Calculated properties

compound  symmetry  case  theory  result
Sr$_{3}$VPO$_{8}$  R$\bar{3}$m  disordered solid solution  r²SCAN  mixing energy per atom (ΔE$_{mix}$) 2.6 meV atom⁻¹; interaction parameter of mixing Ω$_{mix}$ 0.066 eV per shared site; density 4.50 g/cm³; volume in excess of the Vegard's law prediction 0.0 %
Mo2 S4 V1(001) surface  C2/m  outermost layer half a layer of S, subsurface V and, on the other side, outermost layer half a layer of S, subsurface Mo  r²SCAN  mean surface excess energy per unit area 1.28 J/m^2; half the trace of the mean surface stress tensor (tensile positive) 0.8 N/m
Ti$_{3}$GaC$_{2}$ MAX phase(10$\bar{1}$2) surface  -  outermost layer half a layer of Ga$_{2}$C$_{2}$, subsurface Ti  r²SCAN  scalar surface stress ½ Tr f (positive if tensile) 0.6 N/m
IrAs$_{1.5}$Sb$_{1.5}$  Im$\bar{3}$  disordered solid solution  r²SCAN  mean first-shell distance R for Ir–As pairs 2.51 Å; mean first-shell distance R for Ir–Sb pairs 2.59 Å; average NN distance d(As–As) 2.67 Å; mean first-shell distance R for As–Sb pairs 2.73 Å; average NN distance d(Sb–Sb) 2.83 Å
scheelite-type SrMoO4  I41/a  neutral O vacancy, O-rich  r²SCAN  unrelaxed E$_{form}$ 5.57 eV; total magnetic moment change ΔM 0.0 μ_B
As4 Ba2 Sr1  Fdd2  P-for-As substitution (P$_\text{As}$), Wyckoff position 16b at (0.08, 0, 0.01), most favourable chemical potential limit for the defect  r2SCAN+rVV10 with HSE06 band edges  formation energy (charge 0, Fermi level at VBM) 0.11 eV
CuAu-I ordered InGaAs$_{2}$  P$\bar{4}$m2  Si–Te complex (Si$_\text{In}$–Te$_\text{As}$), ordered arrangement of the alloy atoms  HSE06  association energy for Fermi level at the valence band maximum (energy released on pairing) -0.44 eV; association energy for Fermi level in the middle of the gap (energy released on pairing) -0.44 eV; association energy for Fermi level at the conduction band minimum (energy released on pairing) -0.44 eV; association energy for neutral pair from neutral constituents (energy released on pairing) -0.44 eV
Pt2 S4 Sr1(100) surface  P2$_{1}$/m  outermost layer Sr, subsurface 2 S, from the bulk band edges  r²SCAN  ionisation energy 4.98 eV